Relaxed structures from a DFT study of TaI5 adsorbed on Al-terminated Al3Ta(110) precovered with 17.2 Al per nm²

They can include metastable forms and reference structures, such as a clean host or a free molecule. Learned potentials proposed many of the starting structures, and made any amorphous part.

A slab (Al90I5Ta19), relaxed in rev-vdW-DF2 with the first 48 atoms held:
114
Lattice="10.8783 0 0 -2.7196 12.8247 0 0 0 30" pbc="T T F"
Al 1.36 2.138 6
Al 4.079 2.138 6
Al 6.799 2.138 6
Al 9.518 2.138 6
Al -1.36 6.412 6
Al 1.36 6.412 6
Al 4.079 6.412 6
Al 6.799 6.412 6
Al -1.36 10.687 6
Al 1.36 10.687 6
Al 4.079 10.687 6
Al 6.799 10.687 6
Al 0 0 7.36
Ta 2.72 0 7.36
Al 5.439 0 7.36
Ta 8.159 0 7.36
Ta 0 4.275 7.36
Al 2.72 4.275 7.36
Ta 5.439 4.275 7.36
Al 8.159 4.275 7.36
Al 0 8.55 7.36
Ta 2.72 8.55 7.36
Al 5.439 8.55 7.36
Ta 8.159 8.55 7.36
Al 1.36 2.138 8.72
Al 4.079 2.138 8.72
Al 6.799 2.138 8.72
Al 9.518 2.138 8.72
Al -1.36 6.412 8.72
Al 1.36 6.412 8.72
Al 4.079 6.412 8.72
Al 6.799 6.412 8.72
Al -1.36 10.687 8.72
Al 1.36 10.687 8.72
Al 4.079 10.687 8.72
Al 6.799 10.687 8.72
Ta 0 0 10.079
Al 2.72 0 10.079
Ta 5.439 0 10.079
Al 8.159 0 10.079
Al 0 4.275 10.079
Ta 2.72 4.275 10.079
Al 5.439 4.275 10.079
Ta 8.159 4.275 10.079
Ta 0 8.55 10.079
Al 2.72 8.55 10.079
Ta 5.439 8.55 10.079
Al 8.159 8.55 10.079
Al 1.351 2.129 11.42
Al 4.089 2.129 11.418
Al 6.795 2.128 11.442
Al 9.523 2.129 11.444
Al 1.356 6.418 11.444
Al 4.082 6.418 11.442
Al -1.357 10.685 11.437
Al 1.358 10.682 11.444
Al 4.079 10.682 11.439
Al 6.797 10.685 11.43
Al -1.359 6.411 11.452
Al 6.798 6.412 11.452
Ta 2.718 8.534 12.748
Ta 8.16 8.55 12.713
Ta 5.434 12.812 12.741
Ta 2.724 0.003 12.777
Ta 0.004 4.261 12.764
Ta 5.434 4.265 12.76
Al 8.158 4.241 12.925
Al 2.72 4.265 12.855
Al 8.155 12.768 12.945
Al -0.005 8.541 12.973
Al 5.444 8.528 12.966
Al 2.725 12.769 12.967
Al 1.353 2.099 14.095
Al 4.085 2.107 14.092
Al 6.799 2.072 14.171
Al 9.52 2.069 14.185
Al 1.34 6.382 14.18
Al 4.095 6.38 14.178
Al 6.809 6.372 14.188
Al 9.511 6.38 14.183
Al -1.356 10.645 14.175
Al 1.359 10.647 14.191
Al 4.076 10.626 14.174
Al 6.787 10.627 14.151
Al 8.159 8.443 15.512
Al 5.389 12.695 15.548
Al 2.719 4.122 15.577
Al 5.479 4.134 15.592
Al -0.034 4.151 15.595
Al 2.707 8.393 15.551
Al 0.015 12.745 15.622
Al 8.164 4.091 15.78
Al 8.088 12.528 15.931
Al 5.497 8.043 16.082
Al -0.063 8.078 16.099
Al 2.757 12.397 16.165
Al 4.245 1.903 16.846
Al 1.19 1.924 16.858
Al 6.827 1.924 16.994
Al 9.48 1.933 17.011
Al 1.293 10.305 17.029
Al -1.354 10.414 16.993
Al 6.76 10.369 16.997
Al 4.09 6.023 17.086
Al 1.365 6.051 17.077
Al 4.117 10.25 17.056
Al 6.841 6.01 17.248
Al 9.491 6.017 17.25
I 2.728 2.709 19.111
Ta 2.724 5.717 19.432
I 2.747 8.377 19.74
I -0.117 5.301 19.793
I 5.57 5.287 19.789
I 2.725 5.046 22.141

A slab (Al90I5Ta19), relaxed in rev-vdW-DF2 with the first 48 atoms held:
114
Lattice="10.8783 0 0 -2.7196 12.8247 0 0 0 30" pbc="T T F"
Al 1.36 2.138 6
Al 4.079 2.138 6
Al 6.799 2.138 6
Al 9.518 2.138 6
Al -1.36 6.412 6
Al 1.36 6.412 6
Al 4.079 6.412 6
Al 6.799 6.412 6
Al -1.36 10.687 6
Al 1.36 10.687 6
Al 4.079 10.687 6
Al 6.799 10.687 6
Al 0 0 7.36
Ta 2.72 0 7.36
Al 5.439 0 7.36
Ta 8.159 0 7.36
Ta 0 4.275 7.36
Al 2.72 4.275 7.36
Ta 5.439 4.275 7.36
Al 8.159 4.275 7.36
Al 0 8.55 7.36
Ta 2.72 8.55 7.36
Al 5.439 8.55 7.36
Ta 8.159 8.55 7.36
Al 1.36 2.138 8.72
Al 4.079 2.138 8.72
Al 6.799 2.138 8.72
Al 9.518 2.138 8.72
Al -1.36 6.412 8.72
Al 1.36 6.412 8.72
Al 4.079 6.412 8.72
Al 6.799 6.412 8.72
Al -1.36 10.687 8.72
Al 1.36 10.687 8.72
Al 4.079 10.687 8.72
Al 6.799 10.687 8.72
Ta 0 0 10.079
Al 2.72 0 10.079
Ta 5.439 0 10.079
Al 8.159 0 10.079
Al 0 4.275 10.079
Ta 2.72 4.275 10.079
Al 5.439 4.275 10.079
Ta 8.159 4.275 10.079
Ta 0 8.55 10.079
Al 2.72 8.55 10.079
Ta 5.439 8.55 10.079
Al 8.159 8.55 10.079
Al 1.353 2.14 11.437
Al 4.082 2.132 11.441
Al 1.366 6.411 11.434
Al 4.083 6.411 11.442
Al 6.801 6.41 11.446
Al 9.515 6.409 11.432
Al -1.352 10.683 11.415
Al 1.364 10.688 11.437
Al 4.082 10.687 11.427
Al 6.792 10.674 11.428
Al 6.797 2.134 11.451
Al 9.511 2.141 11.455
Ta 2.744 8.55 12.71
Ta -0.005 12.821 12.732
Ta -0.019 4.274 12.78
Ta 5.433 4.266 12.77
Ta 8.172 8.554 12.774
Ta 5.437 12.807 12.783
Al 2.71 4.244 12.915
Al 0.027 8.53 12.92
Al 5.444 8.517 12.935
Al 2.715 12.8 12.935
Al 8.159 12.799 12.892
Al 8.141 4.248 12.975
Al 1.384 6.378 14.141
Al 9.516 6.418 14.132
Al 4.085 10.639 14.121
Al 6.82 10.628 14.123
Al -1.345 10.664 14.089
Al 1.371 2.083 14.158
Al 4.093 2.073 14.177
Al 6.802 2.081 14.198
Al 9.516 2.087 14.206
Al 4.084 6.383 14.165
Al 6.769 6.421 14.157
Al 1.362 10.652 14.164
Al 2.748 8.474 15.502
Al 0.103 4.074 15.617
Al 5.522 4.164 15.577
Al 0.007 12.725 15.555
Al 8.151 8.425 15.666
Al 5.376 12.701 15.67
Al 8.135 12.709 15.668
Al 2.792 4.007 15.796
Al 0.065 8.335 15.78
Al 2.683 12.664 15.907
Al 8.271 3.948 15.977
Al 5.324 8.072 16.107
Al 6.552 10.409 16.793
Al -1.244 10.477 16.837
Al -1.152 6.143 16.926
Al 6.945 6.096 16.86
Al 1.547 6.213 16.885
Al 1.305 10.543 16.947
Al 1.374 1.916 17.007
Al 4.105 1.968 17.031
Al 6.781 1.956 17.034
Al 3.916 10.472 17.003
Al 9.578 1.869 17.056
Al 4.108 5.946 17.222
Ta 6.734 8.178 18.604
I 8.157 10.813 19.126
I 9.299 6.966 19.406
I 4.182 9.372 19.427
I 5.315 5.683 19.618
I 6.908 8.404 21.524

A slab (Al90I5Ta19), relaxed in rev-vdW-DF2 with the first 48 atoms held:
114
Lattice="10.8783 0 0 -2.7196 12.8247 0 0 0 30" pbc="T T F"
Al 1.36 2.138 6
Al 4.079 2.138 6
Al 6.799 2.138 6
Al 9.518 2.138 6
Al -1.36 6.412 6
Al 1.36 6.412 6
Al 4.079 6.412 6
Al 6.799 6.412 6
Al -1.36 10.687 6
Al 1.36 10.687 6
Al 4.079 10.687 6
Al 6.799 10.687 6
Al 0 0 7.36
Ta 2.72 0 7.36
Al 5.439 0 7.36
Ta 8.159 0 7.36
Ta 0 4.275 7.36
Al 2.72 4.275 7.36
Ta 5.439 4.275 7.36
Al 8.159 4.275 7.36
Al 0 8.55 7.36
Ta 2.72 8.55 7.36
Al 5.439 8.55 7.36
Ta 8.159 8.55 7.36
Al 1.36 2.138 8.72
Al 4.079 2.138 8.72
Al 6.799 2.138 8.72
Al 9.518 2.138 8.72
Al -1.36 6.412 8.72
Al 1.36 6.412 8.72
Al 4.079 6.412 8.72
Al 6.799 6.412 8.72
Al -1.36 10.687 8.72
Al 1.36 10.687 8.72
Al 4.079 10.687 8.72
Al 6.799 10.687 8.72
Ta 0 0 10.079
Al 2.72 0 10.079
Ta 5.439 0 10.079
Al 8.159 0 10.079
Al 0 4.275 10.079
Ta 2.72 4.275 10.079
Al 5.439 4.275 10.079
Ta 8.159 4.275 10.079
Ta 0 8.55 10.079
Al 2.72 8.55 10.079
Ta 5.439 8.55 10.079
Al 8.159 8.55 10.079
Al 1.355 2.131 11.435
Al 4.081 2.135 11.433
Al 6.794 2.14 11.418
Al 9.523 2.138 11.429
Al -1.36 6.416 11.433
Al 1.358 6.412 11.434
Al 4.083 6.409 11.428
Al 6.798 6.414 11.444
Al -1.359 10.686 11.448
Al 1.36 10.687 11.444
Al 6.8 10.688 11.45
Al 4.081 10.688 11.454
Ta 2.719 0.003 12.763
Ta 8.16 0.031 12.79
Ta -0.004 4.275 12.78
Al 2.721 4.266 12.804
Ta 5.438 4.275 12.795
Al 8.152 4.285 12.794
Ta 2.724 8.531 12.754
Ta 8.157 8.545 12.756
Al 0.001 8.568 12.922
Al 5.443 8.558 12.925
Al 2.719 12.803 12.908
Al 8.162 12.786 12.925
Al 1.331 2.074 14.148
Al 4.063 2.117 14.14
Al 6.797 2.14 14.085
Al 9.538 2.104 14.134
Al 1.339 6.449 14.144
Al 4.076 6.412 14.124
Al 6.81 6.418 14.184
Al -1.34 6.46 14.155
Al -1.362 10.671 14.205
Al 1.358 10.661 14.186
Al 4.084 10.681 14.196
Al 6.796 10.691 14.204
Al 2.566 4.26 15.469
Al 8.285 4.255 15.457
Al -0.011 4.253 15.632
Al 5.413 4.283 15.624
Al 8.156 8.53 15.604
Al 2.696 8.59 15.612
Al -0.04 12.779 15.617
Al 2.682 12.763 15.738
Al 5.423 12.784 15.674
Al 5.425 8.516 15.768
Al -0.006 8.57 15.885
Al 8.134 12.689 15.901
Al 6.807 2.192 16.812
Al 3.881 2.282 16.899
Al 3.936 6.247 16.883
Al 1.26 2.083 16.959
Al 9.554 2.11 16.965
Al 7.013 6.112 16.986
Al -1.296 6.399 16.959
Al 1.313 6.382 16.993
Al -1.366 10.634 17.037
Al 6.765 10.586 17.006
Al 1.358 10.698 16.997
Al 4.067 10.657 16.977
Ta 5.422 4.15 18.406
I 5.272 1.206 19.081
I 8.38 3.56 19.1
I 5.416 7.163 19.061
I 2.538 4.364 19.183
I 5.579 4.222 21.26

A slab (Al90I5Ta19), relaxed in rev-vdW-DF2 with the first 48 atoms held:
114
Lattice="10.8783 0 0 -2.7196 12.8247 0 0 0 30" pbc="T T F"
Al 1.36 2.138 6
Al 4.079 2.138 6
Al 6.799 2.138 6
Al 9.518 2.138 6
Al -1.36 6.412 6
Al 1.36 6.412 6
Al 4.079 6.412 6
Al 6.799 6.412 6
Al -1.36 10.687 6
Al 1.36 10.687 6
Al 4.079 10.687 6
Al 6.799 10.687 6
Al 0 0 7.36
Ta 2.72 0 7.36
Al 5.439 0 7.36
Ta 8.159 0 7.36
Ta 0 4.275 7.36
Al 2.72 4.275 7.36
Ta 5.439 4.275 7.36
Al 8.159 4.275 7.36
Al 0 8.55 7.36
Ta 2.72 8.55 7.36
Al 5.439 8.55 7.36
Ta 8.159 8.55 7.36
Al 1.36 2.138 8.72
Al 4.079 2.138 8.72
Al 6.799 2.138 8.72
Al 9.518 2.138 8.72
Al -1.36 6.412 8.72
Al 1.36 6.412 8.72
Al 4.079 6.412 8.72
Al 6.799 6.412 8.72
Al -1.36 10.687 8.72
Al 1.36 10.687 8.72
Al 4.079 10.687 8.72
Al 6.799 10.687 8.72
Ta 0 0 10.079
Al 2.72 0 10.079
Ta 5.439 0 10.079
Al 8.159 0 10.079
Al 0 4.275 10.079
Ta 2.72 4.275 10.079
Al 5.439 4.275 10.079
Ta 8.159 4.275 10.079
Ta 0 8.55 10.079
Al 2.72 8.55 10.079
Ta 5.439 8.55 10.079
Al 8.159 8.55 10.079
Al 4.075 2.143 11.445
Al 6.801 2.143 11.443
Al 1.363 6.41 11.437
Al 4.077 6.407 11.444
Al 6.799 6.407 11.439
Al 9.517 6.41 11.429
Al -1.355 10.679 11.445
Al 1.351 10.679 11.42
Al 4.088 10.679 11.418
Al 6.795 10.679 11.442
Al 1.361 2.136 11.453
Al 9.517 2.137 11.452
Ta 0 4.275 12.713
Ta 5.437 4.26 12.748
Ta 8.154 8.537 12.741
Ta 2.723 8.553 12.777
Ta 0.004 12.811 12.763
Ta 5.434 12.815 12.759
Al -0.004 8.493 12.945
Al 2.72 12.814 12.856
Al 8.158 12.79 12.925
Al 2.714 4.266 12.973
Al 8.163 4.254 12.966
Al 5.444 8.495 12.966
Al 1.352 10.649 14.095
Al 4.086 10.657 14.092
Al 1.352 2.105 14.184
Al 4.06 2.107 14.18
Al 6.815 2.105 14.18
Al 9.527 2.098 14.188
Al 1.363 6.37 14.175
Al 4.079 6.373 14.191
Al 6.795 6.352 14.172
Al 9.506 6.353 14.151
Al -1.359 10.619 14.185
Al 6.799 10.623 14.171
Al -0.004 4.168 15.512
Al 8.108 8.421 15.548
Al 5.424 4.115 15.552
Al 2.734 8.47 15.623
Al -0.035 12.704 15.594
Al 2.719 12.671 15.579
Al 5.478 12.685 15.592
Al 8.164 12.644 15.781
Al -0.071 8.258 15.933
Al 2.656 3.803 16.099
Al 8.21 3.764 16.086
Al 5.475 8.122 16.162
Al 4.24 10.456 16.848
Al 1.19 10.48 16.858
Al 4.01 6.031 17.03
Al 1.363 6.14 16.993
Al 9.477 6.095 16.995
Al -1.401 10.487 17.012
Al 6.825 10.475 16.994
Al 6.808 1.74 17.094
Al 4.085 1.776 17.08
Al 6.834 5.975 17.056
Al 9.557 1.737 17.248
Al 1.333 1.746 17.252
I 2.72 11.261 19.116
Ta 5.438 1.445 19.439
I 5.463 4.105 19.74
I 2.597 1.028 19.797
I 8.283 1.011 19.795
I 5.438 0.773 22.148
